First-principles data

Calculations on the (114) surface of ScTcSn4 in I4/mcm with r2SCAN yield a work function of 4.0 eV.
With r2SCAN, we obtain for TiPd₂Al₃ (103) in P4/mmm, no. 123 a work function of 4.8 eV.
With r2SCAN, we obtain for Ti₄C₃O (0001) in R-3m, no. 166 a work function of 4.5 eV.
Calculations on Ta₂Co (312) in I4/mcm, no. 140 (spin polarization neglected) with r2SCAN yield a work function of 4.3 eV.